Computed values

We ran r²SCAN on KTlSe (potassium thallium selenide) in No. 11 and found that its V/N is 34.9 Å³/atom.
When GaAlSe₃ (gallium aluminum selenide) in No. 9 is calculated with r2SCAN+rVV10, averaged at 300 K, the average hole effective mass is 1.18 mₑ.
In experiments on CrO3 (orthorhombic, Ama2), the density is 2.81 g/cm³. In experiments on CrO3 (rhombic, Ama2), the cohesive energy is 4.4911 eV per atom (0 K). We ran r2SCAN+rVV10 on CrO3 in Cmcm and found that its D_calc is 2.93 g/cc, its ΔE vs. competing phases is 69 meV/atom and its E_coh is 4.71 eV atom⁻¹.
We ran r2SCAN+rVV10 on Cs₂PtTe₂ (cesium platinum telluride) in No. 71 and found that its D_calc is 6.35 g/cc, its ΔE vs. competing phases is -49 meV/atom and its E_coh is 3.52 eV atom⁻¹.
When ordered PSBr₀.₅Cl₀.₅ in No. 6 is calculated with r2SCAN+D4, the D_calc is 2.36 g/cc.
In experiments on Ti2GeC (P63/mmc), the linear thermal expansion coefficient is 10.3 10⁻⁶/K (211 MAX phase, along a, high-temperature diffraction). We ran PBEsol, quasi-harmonic to first order on Ti₂GeC MAX phase and found that its PBEsol coefficient of linear thermal expansion (CLTE) at 300 K, averaged over the three axes is 7.8 ppm/°C, its DFT-PBEsol average linear TEC in the range 300–1000 K is 9.0 ppm/°C and its mode-averaged Grüneisen parameter at 300 K calculated with the PBEsol functional is 1.50.
We ran r2SCAN+rVV10 on Cs₂CaSnCl₆ (cesium calcium tin chloride) in No. 225 and found that its formation enthalpy is -2.18 eV atom⁻¹.
When the Li-La-Au compound LiLaAu₂ in No. 225 is calculated with GGA-PBE, the D_calc is 9.71 g/cc, the ΔE vs. competing phases is 28 meV/atom, the E_coh is 3.66 eV atom⁻¹ and the electronic DOS g(EF) is 0.62 per eV per atom.
When Ga1 La1 O6 Te1 in No. 149 (wavelength: 1064) is calculated with at 1064 nm, r2SCAN carried to HSE06's gap by Miller's rule, the effective NLO coefficient at 1064 nm for optimised phase-matching angles is 0.81 pm/V, the nonlinear optical figure of merit d²/n³ for phase matching at 1064 nm is 0.102 pm²/V², the Kurtz–Perry effective NLO coefficient dKP at a fundamental wavelength of 1064 nm is 1.01 pm/V and the largest nonlinear optical coefficient d at 1064 nm with all waves polarised in the same direction is 1.47 pm/V.
We ran r2SCAN+rVV10 on Sr₇Tl₆Br₂ (strontium thallium bromide) in No. 139 and found that its V/N is 32.1 Å³/atom.
We ran r²SCAN on Ac1 Bi1 O8 Sb2 in No. 3 and found that its V/N is 14.3 Å³/atom.
We ran HSE on B5 C1 Na1 in No. 62 and found that its calculated band-gap energy is 2.31 eV.
When SrLuScO4 in Cmc21 is calculated with DD-r2SCANH with spin-orbit coupling, the difference between the lowest direct and fundamental band gaps (E_dir − Eg) in DD-r2SCANH is 0.11 eV.
When Ca2 I2 Mg1 Te2 in No. 166 (temperature: 300, carriers: holes, doping: 19) is calculated with r²SCAN, the POP share of the total hole scattering rate at 300 K (pure crystal) is 93 %, the hole deformation potential Ξh is 1.7 eV and the high-frequency dielectric constant ε∞ used in the AMSET calculation is 4.9.
When Br1 Pb2 Te2 Tl1 in No. 139 is calculated with r2SCAN+rVV10, the magnetic moment per atom is 0.00 μ_B/atom.
We ran Boltzmann equation in PET-MAD (on a structure that the potential relaxed and DFT didn't) on YPO4 in I41/a (temperature: 600) and found that its κ-weighted median phonon MFP (MLIP, BTE, 600 K) is 8.2 nm.